Simulation summary

orthorhombic Sc3NiC4 (Immm), r2SCAN structure, axes a < b < c
functional: r2SCAN + Boltzmann transport with a constant relaxation time
remark: this method missed its lab check on Hall coefficients for a constant mean free path; the mean Hall coefficient's sign depends on the scattering that is assumed; so anisotropic that a polycrystal's value can lie far from the mean
ordinary weak-field Hall coefficient at 295 K (negative if electron-like) (field along a): 11.7 ×10⁻¹⁰ m³/C
ordinary weak-field Hall coefficient at 295 K (negative if electron-like) (field along b): 2.83 ×10⁻¹⁰ m³/C
ordinary weak-field Hall coefficient at 295 K (negative if electron-like) (field along c): 7.45 ×10⁻¹⁰ m³/C
ordinary weak-field Hall coefficient at 295 K (negative if electron-like) (averaged over directions): 7.31 ×10⁻¹⁰ m³/C

orthorhombic LiCaGe2 (Pnma), r2SCAN structure, axes b < a < c
functional: r2SCAN+SOC + Boltzmann transport with a constant mean free path
remark: the same calculation in r2SCAN missed its lab check; so anisotropic that a polycrystal's value can lie far from the mean
ordinary weak-field Hall coefficient at 295 K (negative if electron-like) (field along a): 4.63 ×10⁻¹⁰ m³/C
ordinary weak-field Hall coefficient at 295 K (negative if electron-like) (field along b): 10.6 ×10⁻¹⁰ m³/C
ordinary weak-field Hall coefficient at 295 K (negative if electron-like) (field along c): 6.84 ×10⁻¹⁰ m³/C
ordinary weak-field Hall coefficient at 295 K (negative if electron-like) (averaged over directions): 7.36 ×10⁻¹⁰ m³/C